CF₃C(O)CCOH on Ir(211); rev-vdW-DF2; d_min(O–Ir), adsorbate O to surface Ir 2.20 Å; d_min(C–Ir), adsorbate C to surface Ir 2.07 Å; longest O-C bond length in the adsorbate 1.36 Å; longest carbon-carbon bond length in the adsorbate 1.55 Å; carbon–fluorine bond length in the adsorbate 1.35 Å